| Compound | Space group | Case | Method | Remark | Result | measured |
|---|---|---|---|---|---|---|
| Pb3S2Se | No. 164 | Sb_Pb (next to 6 S), 1 out of 12 | GGA-PBEsol | - | a 4.240 Å; c 10.18 Å; mean distance between the dopant and its 6 nearest neighbours 2.826 Å; relative variation of the volume per atom -0.727 % | - |
| ordered Hf0.75Ti0.25N | No. 221 | Hf_Ti⁰, 32-atom simulation cell, with respect to the elemental phases | PET-OMAD-S (machine-learned potential) | - | formation enthalpy 0.0 eV | - |
| Si5Ge2CSn2 | No. 44 | - | GGA-PBEsol | doubtful: the cell and its end members may not have kept one structure | ΔH_mix relative to Si5Ge3Sn2 (Imm2) and Si5C3Sn2 (Imm2) 2.378 meV atom⁻¹ | - |
| BaLi4N2 | No. 141 | - | PET-OMat-S (machine-learned potential) | - | elastic stiffness coefficient c44 3.53 GPa | - |
| ordered In0.75Al0.25Sb | No. 156 | Al_i⁰, 32-atom simulation cell, with respect to the elemental phases | PET-MAD-S 1.6 (machine-learned potential) | - | formation enthalpy 1.1 eV | - |
| VTaCdO6 | No. 8 | - | optB88-vdW | - | heat of formation -2.7 eV/atom | - |
| AlN (aluminum nitride) | No. 216 | (1 1 0) face, 9.3 Å thick layer | r²SCAN | - | ionisation energy 5.8 eV | AlN (P63mc): ionisation energy 9.5 eV (air-exposed epitaxial film, unchanged after sputter and anneal, synchrotron ARUPS) |
| Nb2TaCN2 | No. 44 | (0 1 0) face, 4.4 Å thick layer | GGA-PBEsol | - | vacuum work function 3.3 eV | - |
| ordered ZnS0.75Se0.25 | No. 156 | v_Zn⁰ (site 4 of 4), 32 atoms/cell | GGA-PBEsol | - | calculated largest eigenvalue gap in the neighborhood of the Fermi level 1.601 eV; calculated highest occupied to lowest unoccupied eigenvalue gap 0.000 eV | - |
| sphalerite-type cadmium telluride | - | (1 1 0) face, 11.7 Å thick layer | PBEsol+D3(BJ) | doubtful: it includes the strain energy of another functional's geometry | surface formation energy 0.5 J/m2 | - |
| Zr2Hf5N7 | No. 12 | - | GGA-PBE | - | heat of formation -1.8 eV/atom | - |
| HgNa4P2 | No. 166 | C_P, 1 out of 8 | GGA-PBEsol | - | total magnetic moment per cell 1 μ_B; maximum local spin moment 0.349 μ_B | - |
| Pt4GeSi3 | Pm | - | GGA-PBE | - | D(E) averaged from about 0.4 eV below to about 0.4 eV above E_F 0.257 states/eV per atom | - |
| rocksalt cesium chloride | - | (1 1 0) face, 22.5 Å thick layer | GGA-PBE | - | electron affinity (EA) 1.3 eV | - |
| ordered YSc0.5Ga0.5N2 | No. 166 | - | MACE-MPA-0 (machine-learned potential) | - | elastic stiffness coefficient c44 82.52 GPa; Hill-averaged Poisson ratio 0.286 | - |
| HfTiO4 | I41/amd | (110) surface, 7.1 Å film | LDA | - | ionisation energy 7.7 eV | - |
| SnMgGeSiN4 | No. 1 | - | SevenNet-0 (machine-learned potential) | - | bulk modulus K 107 GPa | - |
| LaLuTe6 | No. 38 | sheet, 2 monolayers | PBE+D3(BJ) | - | average nearest-neighbor distance ⟨d_NN⟩ 3.107 Å; vertical height h between the lowest and highest atoms 21.96 Å; mean interlayer d-spacing 12.77 Å | - |
| 2H-tungsten diselenide | - | S_Se, 1 out of 16 | PBE+D3(BJ) | - | a 3.269 Å; c 12.75 Å; mean distance between the dopant and its 3 nearest neighbours 2.412 Å; relative variation of the volume per atom -0.705 % | - |
| ordered Ga0.5Al1.5O3 | No. 146 | Si_Ga, 1 out of 4 | GGA-PBEsol | - | a 4.840 Å; c 13.13 Å; mean distance between the dopant and its 6 nearest neighbours 1.847 Å; relative variation of the volume per atom 0.418 % | - |
| ordered Sc0.5In0.25Ga0.25N | No. 123 | (1 1 0) face, 6.7 Å thick layer | GGA-PBEsol | - | average nearest-neighbor distance ⟨d_NN⟩ 2.137 Å; film thickness (nucleus to nucleus) 4.696 Å; minimum nearest-neighbour distance 2.016 Å | - |
| AlScCO | No. 166 | As_C, 1 out of 8 | r²SCAN | - | a 3.339 Å; c 30.06 Å; mean distance between the dopant and its 3 nearest neighbours 2.299 Å; relative variation of the volume per atom 3.826 % | - |
| InTi2C | No. 194 | v_C⁰, 32-atom simulation cell, with respect to the elemental phases | GGA-PBEsol | - | formation enthalpy 3.4 eV | - |
| BiSnCu2 | No. 187 | (11-20) face, 4.2 Å thick layer | GGA-PBEsol | - | average nearest-neighbor distance ⟨d_NN⟩ 2.530 Å; film thickness (nucleus to nucleus) 2.535 Å; minimum nearest-neighbour distance 2.460 Å | - |
| AlNbTiC | No. 186 | (11-20) face, 4.6 Å thick layer | r²SCAN | - | vacuum work function 3.7 eV | - |
| Al3As2Sb | No. 156 | v_Al⁰ (site 3 of 6), 48 atoms/cell | LDA | doubtful | total magnetic moment per cell 0.057 μ_B; maximum local spin moment 0.005 μ_B | - |
| ordered La2Hf1.5Zr0.5O7 | No. 166 | - | MACE-MPA-0 (machine-learned potential) | - | average volume per atom 14 Å³/atom | - |
| BaAgAs | P63/mmc | (11-20) surface, 4.6 Å film | r²SCAN | - | ionisation energy 3.4 eV | - |
| BaSrZrTiO6 | P42/m | - | GGA-PBEsol | - | a 5.705 Å; c 8.088 Å | - |
| ordered TiPtGe0.5Si0.5 | No. 160 | Ti_Pt⁰ (next to 3 Ge, 1 Si and 4 Ti), 24 atoms/cell | GGA-PBEsol | - | calculated highest occupied to lowest unoccupied eigenvalue gap 0.000 eV | - |
| ordered Zr0.5Hf0.5O2 | No. 119 | v_Zr⁰, 30-atom simulation cell, with respect to the elemental phases | MACE-MPA-0 (machine-learned potential) | - | formation enthalpy 15.6 eV | - |
| BiInAg9Au | No. 38 | - | r²SCAN | - | crystal density 11.00 g/cm3; average nearest-neighbor distance ⟨d_NN⟩ 2.914 Å; a 4.110 Å; b-axis lattice constant 6.029 Å; c 18.17 Å; average nearest-neighbor distance around In (CN = 12) 2.965 Å | - |